Simulation summary

Cs₂CaCd₂S₄ (cesium calcium cadmium sulfide) [C2/m, monoclinic], Cuᵢ (q = 0), 36-site supercell by DFT-HSE06 -> computed width of the largest electronic gap close to EF 2.244 eV, computed HOMO-LUMO energy gap ΔEHL 0.000 eV
HfZr₂NbN₄ (hafnium zirconium niobium nitride) [P2/m, monoclinic], C_N (next to 2 Hf, 1 Nb and 3 Zr), 1 of 16 replaced by DFT-r2SCAN -> substitution energy 1.25 eV